Computed values

[DFT (PBEsol)] Hg4PbTe5 in R-3m (remark: doubtful): average DOS within approximately ±0.2 eV of the Fermi level = 0.488 states/eV per atom
[LAK] monoclinic V2Ta2Mo3 in No. 12, in the V2W2Mo3 lattice: average DOS within approximately ±0.2 eV of the Fermi level = 0.751 states/eV per atom
[hybrid DFT (HSE06)] monoclinic MoVS3Se in No. 6: average DOS within approximately ±0.2 eV of the Fermi level = 0.227 states/eV per atom
[TM] purple plague (AuAl2) in No. 225: average DOS within approximately ±0.2 eV of the Fermi level = 0.304 states/eV per atom, average Fermi velocity = 10.90 10⁵ m/s
[AM05] monoclinic La4AgAuPb4 in No. 8: average DOS within approximately ±0.2 eV of the Fermi level = 0.762 states/eV per atom
[DFT (r2SCAN)] orthorhombic Hf3ZnO in No. 63, in the Hf3NiO lattice: average DOS within approximately ±0.2 eV of the Fermi level = 0.507 states/eV per atom
[DFT (r2SCAN)] tetragonal ZnRhSi2 in No. 129, +4.5% axial strain in the [010] direction: average DOS within approximately ±0.2 eV of the Fermi level = 0.281 states/eV per atom, uniaxial stress (+ tensile, − compressive) = 4.537 GPa
[MS1] trigonal NbPt2SSe5 in No. 156, at a pressure of 3 GPa: average DOS within approximately ±0.2 eV of the Fermi level = 0.298 states/eV per atom
[v2-sregTM] MnB4 in Immm, +2.4% biaxial strain in the (100) plane: average DOS within approximately ±0.2 eV of the Fermi level = 0.123 states/eV per atom, spin polarization P close to the Fermi level = -15.66 %, largest on-site spin moment = 0.625 μB
[optB88-vdW] orthorhombic CrIrTe in No. 63: average DOS within approximately ±0.2 eV of the Fermi level = 0.398 states/eV per atom
[DFT (PBEsol)] LaYAg3Zn in Cm: average DOS within approximately ±0.2 eV of the Fermi level = 0.674 states/eV per atom
[SG4] monoclinic Ga3BP2Sb2 in No. 8, applied [100]–[010] shear of +3%: average DOS within approximately ±0.2 eV of the Fermi level = 0.064 states/eV per atom